According to HSE06 hybrid DFT, the (0001) facet of Sr2H3I (space group P-3m1, trigonal) (a half layer of I termination above Sr, from the bulk band edges) has a CBM depth below vacuum of 2.25 eV.

At the PBE0 level, the complex formed by Al replacing Zr and Ta replacing Hf in ordered Hf0.5Zr0.5O2 (space group Pc, monoclinic) (compositionally ordered alloy) (remark: some electrons of Al_Zr–Ta_Hf(-5) may be the host's own; Al_Zr–Ta_Hf(-5) may not be converged; some electrons of Ta_Hf(-4) may be the host's own) shows a complex binding energy for Al_Zr (q = -1) + Ta_Hf (q = -4) → (Al_Zr–Ta_Hf) (q = -5) (> 0 is attractive) of -0.23 eV.

According to HSE06 hybrid DFT, the (10-1) facet of C16H16I2O14Zn2 (space group C2, monoclinic) (O (out of HO) termination above O (out of HO), 2 H, C (out of COI), OI (out of COI), H (out of HO), H (out of HO) and CH, from the bulk band edges) has an ionisation energy of 7.40 eV.

At the r²SCAN with HSE06 band edges level, La replacing Sr in β-SrCN2 (remark: further charges may be stable) shows a number of unpaired spins in charge state +1 of 0.00 and a number of unpaired spins in charge state 0 of 1.

According to r2SCAN meta-GGA, the (021) facet of BiYO4 (space group C2/c, monoclinic) (a half layer of O termination above O, a half layer of O and O) has an E_surf of 0.85 J m-2.

At the r²SCAN+rVV10 level, the (001) facet of CrCu2S4 (space group P-42m, tetragonal) (2 S termination above Cu2Cr) shows an E_surf of 0.17 J m-2.

At the HSE06 hybrid DFT level, S replacing F in LaSeF (space group P6_3/mmc, hexagonal) shows a (+3/+2) level relative to the valence band maximum of 0.16 eV, a (+3/+2) level's depth below the conduction band minimum of 2.46 eV, a (+2/+1) level relative to the valence band maximum of 0.27 eV, a (+2/+1) level's depth below the conduction band minimum of 2.36 eV, a (+1/−1) level relative to the valence band maximum of 1.43 eV and a (+1/−1) level's depth below the conduction band minimum of 1.19 eV.

At the r2SCAN meta-GGA level, a neutral vanadium-site vacancy in SnV5 (space group Cmmm, orthorhombic) (2a site (0, 0, 0), V-rich conditions) shows an energy of formation of 1.06 eV.

At the r²SCAN+rVV10 with HSE06 band edges level, a Ba-site vacancy in CaBa2Te3 (space group P-3m1, trigonal) (growth conditions giving the lowest defect formation energy) shows a formation energy (EF = Eg/2) of 1.17 eV.

According to r²SCAN+rVV10 with HSE06 band edges, N replacing Se in ordered CdTe0.25Se0.75 (space group R3m, rhombohedral) (3a site at x = 0, y = 0, z = 0.06, growth conditions giving the lowest defect formation energy) has a formation energy (EF = Eg/2) of 2.76 eV.

According to r2SCAN meta-GGA, a neutral O-site vacancy in Ir4Cu3CaO12 (space group Im-3, cubic) (oxygen chemical potential at its upper limit) has a formation energy without structural relaxation of 3.65 eV and a ΔM_net of 0.0 μ_B.

At the HSE06 hybrid DFT level, the complex formed by Ba replacing Hf and Mg replacing Hf in m-HfO2 (remark: the host may rearrange around Ba_Hf–Mg_Hf(0); the host may rearrange around Ba_Hf(0)) shows a complex binding energy for Ba_Hf (q = 0) + Mg_Hf (q = 0) → (Ba_Hf–Mg_Hf) (q = 0) (> 0 is attractive) of 1.66 eV.